Simulation summary

## clean Ru(0001), tricarbonyl(trimethylenemethane)ruthenium adsorbed on a full inhibitor layer of (tert-butyl)(dimethylamino)dimethylsilane (bound by SiMe2(tBu)(NMe2) → SiC8H20N* + ½ H2; 1.9 per nm²), less one molecule per cell,, slab cell with a surface area of 1.57 nm²
transition-state theory on rev-vdW-DF2//r²SCAN+rVV10 results
remark: not checked against measurements; with estimated vibrations
Arrhenius E_des for intact molecular desorption at 250 °C: 2.74 eV
log10 of the rate constant for non-dissociative desorption in s⁻¹ at 150 °C: -14.5
log10 of the rate constant for non-dissociative desorption in s⁻¹ at 250 °C: -8.2
log10 of the rate constant for non-dissociative desorption in s⁻¹ at 350 °C: -4.0

## clean W(110), reaction C3H7O* → C3H6 + OH* at a full inhibitor layer of isopropanol (bound by iPrOH → C3H7O* + ½ H2; 4.0 per nm²), slab cell with a surface area of 1.48 nm²
RPBE//r²SCAN+rVV10 results
remark: r2SCAN+rVV10 missed its lab check on layers' densities and losses
activation barrier: 0.81 eV
largest local barrier along the path, from an on-path minimum: 1.24 eV
ΔE_rxn (adsorbed products): 0.05 eV
reaction energy to the separated products: -0.26 eV
desorption energy of the gaseous by-product: -0.32 eV

## non-crystalline HfO2 with 6.7 surface OH groups per square nanometer, tetrakis(dimethylamido)hafnium adsorbed on a full inhibitor layer of HCOOH (bound by HCOOH + OH* → CHO2* + H2O; 6.7 per nm²), slab cell with a surface area of 1.19 nm²
rev-vdW-DF2//r²SCAN+rVV10 results
remark: not checked against measurements; one patch of a glass that a learned potential made
molecular E_ads, negative for exothermic adsorption: -0.99 eV

## non-crystalline SiO2 with 4.1 surface OH groups per square nanometer, reaction O-H* + Ru(EtCp)2 → O-Ru(EtCp)* + EtCpH (Ru(EtCp)2 = bis(ethylcyclopentadienyl)ruthenium) at a full inhibitor layer of bis(dimethylamino)dimethylsilane (bound by SiMe2(NMe2)2 + H* → SiC4H12N* + C2H7N; 2.1 per nm²), less one molecule per cell,, 10 Pa gas pressure, 1.45 nm² cell
transition-state theory on HSE06-D3(BJ)//r²SCAN+rVV10 results
remark: not checked against measurements; one patch of a glass that a learned potential made; the reference layer relaxed to a lower form; the slab has a lower form; with estimated vibrations
log10 of the rate coefficient for desorption of the gaseous product in s⁻¹ at 250 °C: 9.0
log10 of the fraction of impinging molecules that react at 250 °C: -21.9

## TiN (100), bare, Mo(CO)6 adsorbed on a full inhibitor layer of 3-hexyne (bound by hexyne → C6H9* + ½ H2; 2.8 per nm²), slab cell with a surface area of 1.78 nm²
transition-state theory on r²SCAN+rVV10 results
remark: not checked against measurements; its electronic state is in doubt; with estimated vibrations
Arrhenius E_des for intact molecular desorption at 250 °C: 0.43 eV
log10 of the desorption prefactor of the molecularly adsorbed species in s⁻¹ at 250 °C: 16.4
log10 of the rate constant for non-dissociative desorption in s⁻¹ at 150 °C: 11.3
log10 of the rate constant for non-dissociative desorption in s⁻¹ at 250 °C: 12.3
log10 of the rate constant for non-dissociative desorption in s⁻¹ at 350 °C: 12.9

## amorphous MoO3 slab with a surface OH density of 4.1 per nm², modeling the native oxide on molybdenum, reaction C4H9S* + H2 → BuSH + H* at a full inhibitor layer of butanethiol (bound by BuSH + OH* → C4H9S* + H2O; 4.1 per nm²), 10 Pa gas pressure, 1.46 nm² cell
transition-state theory on optB88-vdW//r²SCAN+rVV10 results
remark: r2SCAN+rVV10 missed its lab check on layers' densities and losses; a lower path may exist; one patch of a glass that a learned potential made; the loss may only thin the layer
log10 of the net rate per site in s⁻¹ at 150 °C, ignoring competing reactions: -13.7
log10 of the net rate per site in s⁻¹ at 250 °C, ignoring competing reactions: -10.5
log10 of the net rate per site in s⁻¹ at 350 °C, ignoring competing reactions: -8.4
log10 of the net rate per site in s⁻¹ at 450 °C, ignoring competing reactions: -6.9

## clean Mo(110), MoO2Cl2 adsorbed on a full inhibitor layer of iodoethane (bound by EtI → C2H5* + I*; 2.6 per nm²), slab cell with a surface area of 1.54 nm²
optB88-vdW//r²SCAN+rVV10 results
remark: not checked against measurements; the inhibitors move aside, over an unknown barrier
molecular E_ads, negative for exothermic adsorption: -2.54 eV

## clean Cu(111), (ethylcyclopentadienyl)(pyrrolyl)ruthenium adsorbed on a full inhibitor layer of butanethiol (bound by BuSH → C4H9S* + ½ H2; 6.1 per nm²), 10 Pa gas pressure, 1.48 nm² cell
transition-state theory on optB88-vdW//r²SCAN+rVV10 results
remark: not checked against measurements; with estimated vibrations
log10 of the equilibrium fractional coverage by the intact molecule at 250 °C, ignoring reactions: -9.4

## wurtzite-type CoO(0001) surface with a bridging OH coverage of 5.7 nm⁻² (model of the native oxide of Co), reaction MoO2Cl2 → MoO2Cl* + Cl* at a full inhibitor layer of butylphosphonic acid (bound by BuPO3H2 → PC4H10O3* + H*; 2.8 per nm²), slab cell with a surface area of 1.40 nm²
HSE06-D3(BJ)//r²SCAN+rVV10 results
remark: not checked against measurements
apparent barrier (transition state vs. separated reactants): 0.01 eV
energy barrier with respect to the adsorbed state: 1.29 eV
change in transition-state energy due to the inhibitor (inhibited − uninhibited, most favorable site on each): 2.58 eV
ΔE, separated reactants → adsorbed products: -0.92 eV